1. Sb3N5 (space group C2/c): PBEsol+D3 (remark: doubtful: it includes the strain energy of another functional's geometry) formation energy 0.82 eV per atom
2. trigonal ordered SnPbS0.5Se1.5 (space group #156): MACE-MPA-0 (machine-learned potential) formation energy -0.39 eV per atom
3. rhombohedral Zr2PtS3Se3 (space group #146): rev-vdW-DF2 formation energy -1.09 eV per atom
4. cubic In7Pt (space group #225): MACE-MPA-0 (machine-learned potential) formation energy 0.02 eV per atom
5. orthorhombic CuLi7 (space group #65): MS-PBEl (remark: doubtful: it includes the strain energy of another functional's geometry) formation energy 0.01 eV per atom
6. tetragonal FeRhMnHf (space group #111): PET-OMat-S (machine-learned potential) formation energy -0.30 eV per atom
7. BAlPSb (space group P-4m2): HSE06 hybrid DFT (remark: doubtful: it includes the strain energy of another functional's geometry) formation energy 0.02 eV per atom
8. Nb2Co4Pt3 (space group P-3m1): HSE06 hybrid DFT (remark: doubtful: it includes the strain energy of another functional's geometry) formation energy -0.44 eV per atom
9. tetragonal Bi2CuAgBa (space group #129): DFT (PBEsol) formation energy -0.40 eV per atom
10. MgBeZn2Se4 (space group Aem2): DFT (PBEsol) formation energy -0.81 eV per atom
11. tetragonal PtZrGe2 (space group #129): r2SCAN meta-GGA formation energy -0.66 eV per atom
12. monoclinic C7H5Bi (space group #7): r2SCAN+rVV10 formation energy 0.37 eV per atom